Calculated properties

r²SCAN+rVV10 gives a single Pd adatom at a close-packed step of Al(100) an energy at the lower step edge relative to the terrace of -0.307 eV. RPBE gives an isolated Mo adatom at the A step of stepped Pd(111) (square microfacet) (remark: the adatom is metastable, as it's lower once it enters or rearranges the surface; functionals disagree on its spin; the slab's magnetism may be an artefact) an energy at the lower step edge relative to the terrace of -1.297 eV. PBEsol predicts that a single tin adatom at the B-type step edge, with its triangular microfacet, on copper (111) has an energy at the lower step edge relative to the terrace of -0.733 eV. RPBE predicts that a single Bi adatom at an A step (with a square microfacet) of Ru(0001) has an energy at the lower step edge relative to the terrace of -0.847 eV. r²SCAN+rVV10 predicts that an isolated Cr adatom at the A step of stepped Co(0001) (square microfacet) (remark: functionals disagree on its spin) has an energy at the lower step edge relative to the terrace of -0.619 eV. r²SCAN+rVV10 predicts that a single Cr adatom at a close-packed step of Ir(100) has an energy at the lower step edge relative to the terrace of -0.392 eV. r²SCAN+rVV10 predicts that a single Fe adatom at a close-packed step of Pt(100) has an energy at the lower step edge relative to the terrace of -0.192 eV. r²SCAN+rVV10 gives a single Mn adatom at an A step (with a square microfacet) of Rh(111) (remark: the slab's magnetism may be an artefact) an energy at the lower step edge relative to the terrace of -0.951 eV. PBEsol gives a single Ti adatom at a close-packed step of Ag(100) (remark: the adatom is metastable, as it's lower once it enters or rearranges the surface) an energy at the lower step edge relative to the terrace of -0.534 eV. r²SCAN+rVV10 predicts that an isolated Zr adatom at the A step of stepped Re(0001) (square microfacet) has an energy at the lower step edge relative to the terrace of -1.156 eV. r²SCAN+rVV10 predicts that a single In adatom at a close-packed step of Ta(110) (remark: the program warned about an electronic state; the slab's magnetism may be an artefact) has an energy at the lower step edge relative to the terrace of -0.815 eV.